First-principles data

Calculations on the point defect C_i in iron (Fe) (Im-3m) (FM order, global-minimum site, CN(C–Fe) = 6) with RPBE yield a shortest C-Fe distance of 1.78 Å and a distance of C from the nearest ideal Fe site of 1.43 Å.